Calculated properties

- monoclinic CsCoF₆ (No. 12): r2SCAN+U largest spin moment within a sphere 1.57 μB
- tetragonal Ca₂PdCu₄Ga₃ (No. 115): r²SCAN formation energy -0.34 eV/atom
- Nb₂CAs MAX phase (No. 194): r²SCAN electrons per atom (filled shells, As 4p) 3.6, band centre from the Fermi level (filled shells, As 4p) -4.06 eV
- monoclinic RbAg₂AuS₂ (No. 12): r2SCAN+rVV10 shifted to the HSE06 gap refractive index at long wavelengths 2.37, electronic permittivity 5.60, refractive index at 589 nm 2.56, birefringence at long wavelengths 0.218, birefringence at 589 nm 0.327, onset of direct absorption at 1 per μm 2.97 eV
- cubic Rb₂LiYbCl₆ (No. 225): r2SCAN+rVV10 formation energy -2.38 eV/atom
- Na2SrCaCl6 (R3): r2SCAN+rVV10 electrons per atom (filled shells, Cl 3p) 5.8, band centre from the valence band top (filled shells, Cl 3p) -0.84 eV
- monoclinic V₂Cr₄Al₃C₃ (No. 15): r²SCAN shear modulus 131 GPa, Young's modulus 308 GPa, Poisson ratio 0.17, density 5.15 g/cm³, hydrostatic bulk modulus 157 GPa, universal anisotropy index 0.02
- KPb2P5O15 (Pc): r²SCAN r2SCAN gap without the coupling 4.89 eV
- monoclinic Tl₂HgNp₃O₁₂ (No. 12), 237Np Mössbauer resonance: r²SCAN mean isomer shift against NpAl2 -72 mm/s
- orthorhombic BPI₃Br₃ (No. 62): r2SCAN+rVV10 formation energy -0.35 eV/atom
- monoclinic Ca₂MgNpO₆ (No. 14): r²SCAN computed band gap 2.27 eV
- orthorhombic Sr₂BiTe (No. 63): r2SCAN+rVV10 absorption of a small sphere in water (400 to 700 nm) 12 μm²/μm³, absorption of a small sphere in water (700 to 1350 nm) 6.3 μm²/μm³
- HfZrCTe (R3m): r²SCAN mean interband ε2 from 800 to 2500 nm 25
- HfTiGa2 (P4/mmm): r²SCAN interband ε2 (0.5 eV) 59, interband ε2 (0.75 eV) 29, interband ε2 (1 eV) 18, interband ε2 (1.25 eV) 20, interband ε2 (1.5 eV) 21, interband ε2 (2 eV) 17
- La8Fe2Co (P-1): r²SCAN nearest neighbours (La–Fe) 2.31 Å, nearest neighbours (La–Co) 2.45 Å
- MgNb2Pt9 (P4/mmm): r²SCAN interband ε2 (3 eV) 31, interband ε2 (5 eV) 7.8
- Ag3PdCl7 (Cm): r2SCAN+rVV10 energy above hull 60 meV/atom, cohesive energy 2.71 eV/atom, density 4.25 g/cm³
- triclinic Y₄Ni₃MnO₁₂ (No. 2): r2SCAN+U elastic constant (C11) 291 GPa, elastic constant (C12) 153 GPa, elastic constant (C13) 126 GPa, elastic constant (C22) 289 GPa, elastic constant (C23) 137 GPa, elastic constant (C33) 322 GPa
- h-YInO₃: r²SCAN distance to the next valence band 0.00 eV
- orthorhombic MgCoSn (No. 62): r²SCAN mean Bader basin volume (Mg) 6.8 Å³, mean Bader basin volume (Co) 18.4 Å³, mean Bader basin volume (Sn) 30.7 Å³
- monoclinic CeBr₂Cl₂ (No. 13): r2SCAN+rVV10 shifted to the HSE06 gap refractive index at long wavelengths 2.07, electronic permittivity 4.30, refractive index at 589 nm 2.46, birefringence at long wavelengths 0.290, birefringence at 589 nm 0.571, onset of direct absorption at 1 per μm 2.24 eV
- triclinic ZnF₆ (No. 2): r2SCAN+rVV10 shifted to the HSE06 gap computed onset above band gap 0.09 eV, onset of direct absorption at 10 per μm 4.32 eV, direct absorption at 589 nm 0.00 per μm, efficiency of an ideal solar cell 0.5 μm thick by direct absorption 0.3 %
- monoclinic Ba₂HgTeO₆ (No. 12): HSE computed least direct gap 2.48 eV, computed band gap with spin-orbit coupling 2.04 eV, computed least direct gap with spin-orbit coupling 2.45 eV
- tetragonal NdRu₂Ge₂ (No. 139): r²SCAN states at the Fermi level 0.41 per eV per atom